amorphous Al2O3 with 7.2 OH per nm², loss peak (mostly the bend of OH bonded to three Al) in the infrared difference spectrum (after less before, reacting groups only, field normal to the surface, 20 cm-1 line width) of the step O-H* + HfCl4 → O-HfCl3* + HCl, 1.1 nm² cell; r2SCAN+rVV10 (remark: not checked against measurements; one small patch, and a learned potential made the glass; other bonds also changed, which the equation doesn't show; the product may have lower forms); infrared intensity lost (per cell, as that of one line of the same height): 12 km/mol